When a sheet of Bi2Sb2SeSTe4 is calculated with PBEsol (remark: doubtful: it includes the strain energy of another functional's geometry), the alloy formation energy referenced to the corresponding BiSbSeTe<sub>2</sub> and BiSbSTe<sub>2</sub> sheets is -1.674 meV per atom.